Simulation summary

## Nb₅Bi (Cmmm)
HSE06 results
E_f: -0.04 eV atom⁻¹

## BaV₂As₂O₁₁ (R3̄m)
MS0 results
E_f: -2.07 eV atom⁻¹

## MgScIrPb (F4̄3m)
PBEsol results
E_f: -0.31 eV atom⁻¹

## TaW₂MoP₄ (Amm2)
HSE06 results
E_f: -0.69 eV atom⁻¹

## SrLaIr (Cmcm)
r²SCAN results
E_f: -0.47 eV atom⁻¹

## KNa4Br5 (R-3m)
r2SCAN+SOC results
E_f: -1.92 eV atom⁻¹

## Ge₃S₂Se (C2/c)
rev-vdW-DF2 results
E_f: -0.38 eV atom⁻¹

## YCuC2 (Amm2)
MACE-MPA-0 (machine-learned potential) results
E_f: -0.11 eV atom⁻¹